layered hexagonal phase of AlN containing zinc at 16.7% and titanium at 16.7% of the cation sites, constrained to stay flat, fully relaxed, single Al$_{32}$Zn$_8$Ti$_8$N$_{48}$ SQS by DFT (r2SCAN) (remark: not checked against measurements) -> a lattice parameter 3.346 Å, c-axis lattice parameter 4.248 Å